optB88-vdW predicts that neutral nickel on the chromium site (NiCr) in monoclinic Cr<sub>2</sub>NiAg<sub>2</sub>Se<sub>6</sub> (C2/m, No. 12) (33-atom cell, from the pure elements) (remark: doubtful: it includes the strain energy of another functional's geometry) has an E<sub>f</sub> of 1.15 eV.
PBEsol gives a neutral gallium interstitial (Ga<sub>i</sub>) in monoclinic Ga<sub>5</sub>In<sub>2</sub>As<sub>5</sub>Sb<sub>2</sub> (Cm, No. 8) (42-atom cell, from the pure elements) (remark: doubtful) an E<sub>f</sub> of 1.65 eV.
PBEsol predicts that a neutral Sn vacancy in U3Au3Sn4 (I-43d) (40-atom cell, from the pure elements) (remark: not the ground state) has an E<sub>f</sub> of 2.34 eV.
SevenNet-0 (machine-learned potential) predicts that a neutral phosphorus vacancy defect (VP) (site 3 of 4) in orthorhombic In<sub>8</sub>P<sub>7</sub>As (Pmmm, No. 47) (32-atom cell, from the pure elements) has an E<sub>f</sub> of 0.73 eV.
r2SCAN gives a neutral tantalum vacancy defect (VTa) (site 1 of 3) in tetragonal Mo<sub>3</sub>Ta<sub>3</sub>C<sub>4</sub> (P4mm, No. 99) (40-atom cell, from the pure elements) an E<sub>f</sub> of 4.35 eV.
PET-OMat-S+D3(BJ) (machine-learned potential) predicts that a neutral gallium vacancy defect (VGa) in monoclinic GaAuSe<sub>2</sub> (Cc, No. 9) (32-atom cell, from the pure elements) has an E<sub>f</sub> of 2.93 eV.
SevenNet-0 (machine-learned potential) gives a neutral arsenic interstitial (As<sub>i</sub>) in rhombohedral AlIn<sub>3</sub>As<sub>4</sub> (R3m, No. 160) (48-atom cell, from the pure elements) an E<sub>f</sub> of 1.29 eV.
optPBE-vdW predicts that a neutral zirconium vacancy defect (VZr) (site 1 of 3) in trigonal Zr<sub>2</sub>S<sub>3</sub> (P-31c, No. 163) (40-atom cell, S-rich) (remark: doubtful: it includes the strain energy of another functional's geometry) has an E<sub>f</sub> of -1.58 eV.
MACE-MPA-0 (machine-learned potential) gives a neutral gallium vacancy defect (VGa) (site 3 of 3) in monoclinic AlGa<sub>3</sub>N<sub>3</sub>P (Pm, No. 6) (32-atom cell, from the pure elements) an E<sub>f</sub> of 1.63 eV.
HSE06 gives a neutral titanium interstitial (Ti<sub>i</sub>) in monoclinic TiZrSb<sub>2</sub> (P2<sub>1</sub>, No. 4) (32-atom cell, from the pure elements) (remark: doubtful: it includes the strain energy of another functional's geometry) an E<sub>f</sub> of 2.71 eV.
r²SCAN+D3(BJ) gives a neutral sulfur vacancy defect (VS) (site 2 of 8) in trigonal TiZrHf<sub>2</sub>S<sub>8</sub> (P3m1, No. 156) (36-atom cell, from the pure elements) an E<sub>f</sub> of 4.51 eV.
PET-OMat-S (machine-learned potential) predicts that neutral carbon at an interstitial site (C<sub>i</sub>) in tetragonal Pt<sub>6</sub>RhRu (P4/mmm, No. 123) (32-atom cell, from the pure elements) has an E<sub>f</sub> of 1.23 eV.
PBEsol predicts that a neutral Si vacancy in Mg2SiTe4 (I-42m) (56-atom cell, from the pure elements) has an E<sub>f</sub> of 2.59 eV.
SevenNet-l3i5 (machine-learned potential) gives a neutral yttrium vacancy defect (VY) (site 2 of 2) in trigonal LuY<sub>2</sub>La<sub>3</sub>O<sub>9</sub> (P3m1, No. 156) (45-atom cell, from the pure elements) an E<sub>f</sub> of 11.53 eV.
PBEsol gives a neutral magnesium vacancy defect (VMg) in tetragonal Pd<sub>6</sub>MoMg (P4/mmm, No. 123) (32-atom cell, from the pure elements) an E<sub>f</sub> of 3.20 eV.
PET-OMat-S (machine-learned potential) gives a neutral Ga interstitial in TiNbGaC (P63mc) (32-atom cell, from the pure elements) an E<sub>f</sub> of 1.24 eV.
HSE06 gives neutral copper at an interstitial site (Cu<sub>i</sub>) in trigonal HgCdSeTe (P3m1, No. 156) (48-atom cell, from the pure elements) (remark: doubtful: it includes the strain energy of another functional's geometry) an E<sub>f</sub> of 1.05 eV.
r2SCAN gives a neutral nitrogen vacancy defect (VN) (site 3 of 4) in trigonal Al<sub>3</sub>N<sub>2</sub>As (P3m1, No. 156) (36-atom cell, from the pure elements) an E<sub>f</sub> of 5.42 eV.
r2SCAN gives a neutral Cs vacancy in CsRbLi2Se2 (P4mm) (48-atom cell, from the pure elements) an E<sub>f</sub> of 2.88 eV.
PET-OMat-S (machine-learned potential) predicts that a neutral Pd interstitial in YAgPd6O8 (Pm-3) (32-atom cell, from the pure elements) has an E<sub>f</sub> of 2.71 eV.
HSE06 gives neutral tin on the selenium site (SnSe) (next to 3 Pb and 3 Sn) in triclinic SnPb<sub>2</sub>S<sub>2</sub>Se (P1, No. 1) (36-atom cell, from the pure elements) an E<sub>f</sub> of 2.06 eV.
PBEsol gives a neutral sodium vacancy defect (VNa) (site 2 of 3) in rhombohedral WNa<sub>3</sub>O<sub>3</sub>F<sub>3</sub> (R3, No. 146) (30-atom cell, from the pure elements) an E<sub>f</sub> of 5.42 eV.
r2SCAN predicts that a neutral lanthanum vacancy defect (VLa) in tetragonal Ga<sub>3</sub>InAg<sub>4</sub>La<sub>2</sub> (P-4m2, No. 115) (30-atom cell, from the pure elements) has an E<sub>f</sub> of 3.85 eV.
r2SCAN gives a neutral tellurium vacancy defect (VTe) (site 5 of 7) in monoclinic Ge<sub>2</sub>Sb<sub>4</sub>STe<sub>7</sub> (Cm, No. 8) (42-atom cell, from the pure elements) (remark: doubtful: it includes the strain energy of another functional's geometry) an E<sub>f</sub> of 1.03 eV.